DFT results

At the LDA level, ordered Hf1.5Zr0.5O2STe [P1] shows an average distance d_avg from Hf to the 3 nearest atoms of 2.083 Å.